Relaxed structures from a DFT study of one C atom on free-standing graphene with a six-atom hole (one ring)

They can include metastable forms, forms that only their symmetry keeps from distorting, and reference structures, such as a clean host or a free molecule. Many lattices were held, and may come from another functional. Learned potentials proposed many of the starting structures, and made any amorphous part.

A sheet (67 C atoms), relaxed in r2SCAN+rVV10:
67
Lattice="14.7365 0 0 -7.3683 12.7622 0 0 0 14" pbc="T T F"
C 3.596 0.679 0.021
C 6.08 0.693 0.02
C 8.54 0.703 0.02
C 11.007 0.719 0.019
C 4.851 1.4 0.02
C 7.313 1.405 0.02
C 9.773 1.419 0.019
C 12.173 1.448 0.02
C 2.493 1.485 0.021
C 4.874 2.825 0.019
C 7.328 2.828 0.019
C 9.791 2.827 0.019
C 12.262 2.816 0.02
C -0.01 2.937 0.02
C 2.443 2.85 0.02
C -1.237 3.537 0.02
C 6.109 3.54 0.018
C 8.56 3.535 0.019
C 11.027 3.523 0.02
C 1.207 3.566 0.02
C 3.675 3.567 0.019
C 8.574 4.943 0.019
C 11.046 4.936 0.021
C -1.228 4.959 0.021
C 1.226 4.988 0.02
C 3.687 4.996 0.019
C 6.124 4.961 0.018
C -2.46 5.649 0.022
C 9.822 5.632 0.021
C -0.004 5.677 0.021
C 2.461 5.7 0.019
C 4.917 5.71 0.018
C 7.351 5.66 0.018
C 9.841 7.035 0.022
C -2.449 7.056 0.023
C 0 7.098 0.022
C 2.469 7.116 0.02
C 4.94 7.141 0.018
C 7.367 7.08 0.019
C -3.673 7.741 0.023
C 8.611 7.734 0.021
C -1.227 7.79 0.023
C 1.228 7.813 0.021
C 3.703 7.832 0.019
C 6.186 7.868 0.018
C 8.646 9.113 0.022
C -3.662 9.155 0.023
C -1.235 9.208 0.023
C 1.222 9.225 0.022
C 3.706 9.252 0.019
C 6.244 9.322 0.019
C -4.873 9.815 0.023
C -2.472 9.904 0.023
C -0.016 9.922 0.022
C 2.458 9.938 0.021
C 4.958 9.985 0.019
C 7.536 9.986 0.02
C -5.072 11.216 0.023
C -2.562 11.322 0.023
C -0.062 11.342 0.022
C 2.411 11.347 0.02
C 4.813 11.347 0.019
C 8.203 11.301 0.02
C -3.845 11.999 0.022
C -1.311 12.038 0.022
C 1.169 12.051 0.021
C 3.641 12.062 0.02

A sheet (67 C atoms, net moment 2 μB), relaxed in r2SCAN+rVV10:
67
Lattice="14.7365 0 0 -7.3683 12.7622 0 0 0 14" pbc="T T F"
C 13.07 0.008 6.988
C 3.684 0.717 7.018
C 6.132 0.711 7.015
C 8.554 0.708 7.001
C 10.951 0.706 6.99
C 12.258 1.236 6.986
C 4.917 1.433 7.018
C 7.347 1.424 7.007
C 9.772 1.423 6.992
C 2.548 1.483 7.013
C 12.334 2.681 6.982
C 7.376 2.848 7.006
C 9.831 2.827 6.989
C 0.069 2.905 6.99
C 2.503 2.857 7.009
C 4.935 2.852 7.016
C -1.182 3.461 6.984
C 8.609 3.55 6.996
C 11.105 3.456 6.983
C 1.274 3.565 6.998
C 3.727 3.576 7.013
C 6.163 3.565 7.012
C -1.19 4.911 6.985
C 11.101 4.897 6.984
C 1.272 4.987 6.998
C 3.725 5.001 7.011
C 6.169 4.985 7.01
C 8.62 4.96 6.996
C -2.417 5.622 6.984
C 9.874 5.63 6.99
C 0.029 5.651 6.991
C 2.503 5.711 7.005
C 4.948 5.714 7.011
C 7.396 5.684 7.004
C -2.418 7.048 6.991
C 0.03 7.078 6.996
C 2.507 7.132 7.005
C 4.951 7.139 7.008
C 7.397 7.11 7.003
C 9.872 7.05 6.994
C -3.641 7.76 6.995
C -1.196 7.776 6.996
C 1.254 7.802 7.002
C 6.178 7.849 7.006
C 8.642 7.773 7
C 3.735 7.867 7.007
C -3.638 9.185 7.004
C -1.201 9.197 7.004
C 1.246 9.215 7.005
C 8.646 9.193 7.005
C 3.743 9.309 7.004
C 6.187 9.299 7.004
C -4.863 9.902 7.008
C -2.431 9.909 7.008
C 0.012 9.915 7.007
C 2.468 9.938 7.004
C 7.443 9.854 7.005
C 4.976 10.082 7.001
C -4.82 11.277 7.015
C -2.45 11.328 7.014
C -0.017 11.34 7.009
C 2.412 11.344 7.001
C 4.908 11.541 6.995
C -3.684 12.044 7.017
C -1.235 12.051 7.014
C 1.189 12.058 7.004
C 3.588 12.064 6.995
